Q: What does r²SCAN+rVV10 give for a free-standing (110) film of 6 cation layers cut from rutile (P42/mnm) TiO2 (2×1 cell, bare, doped with 2 In for Ti and 1 O vacancy per 38 Å² cell, dopants in the middle layers) (remark: not checked against measurements)?
A: The solution energy (taking up bixbyite In2O3 and giving off rutile TiO2) is 1.401 eV per In and the magnitude of the change on doping in the vacuum-level step is 0.23 eV.

Q: What does PBEsol on r²SCAN+rVV10 geometries give for an isolated AlN(0001) slab of 7 cation planes built from the P6_3mc wurtzite phase (2×2 slab, 3 OH⁻ on the positive face and 3 H⁺ on the negative face, 1 In on the Al sublattice per 33 Å² cell, in the outermost cation layer next to the H⁺-covered face) (remark: not checked against measurements)?
A: The solution energy (taking up wurtzite InN and giving off wurtzite AlN) is 0.633 eV per In.